{"formula": "hydrogen interstitial (H_i) in amorphous In-Sn oxide with In:Sn = 1:1", "case": "site-averaged", "xc": "DD-PBE0 + transition-state theory with r²SCAN prefactors", "remark": "a learned potential made the glass; not checked against measurements; in r2SCAN it would probably ionise first at some sites; a larger cell would probably lower r2SCAN's barrier at some sites", "log10 hopping rate [s⁻¹], easiest (lowest-E_a) H hop among metals, charge -1, 100 °C": 2.3, "log10 hopping rate [s⁻¹], easiest (lowest-E_a) H hop among metals, charge -1, 250 °C": 5.4, "log10 hopping rate [s⁻¹], easiest (lowest-E_a) H hop among metals, charge -1, 400 °C": 7.2}
{"formula": "the reaction Rh(CH2CHCHCH2)(Cp)* → Rh(CH2CHCCH2)(Cp)* + H* on Rh(111) precovered with 7.6 CO per nm²", "case": "1.57 nm² cell", "xc": "harmonic transition-state theory on rev-vdW-DF2", "remark": "this method missed its lab check on clean surfaces' barriers; an adsorbate's ring lies on the surface, and has nearly left its metal; may be too fast, as any rise to the separated fragments isn't counted", "log10 k_f(200 °C) in s⁻¹": 0.6, "log10 k_f(300 °C) in s⁻¹": 2.8, "log10 k_f(400 °C) in s⁻¹": 4.3}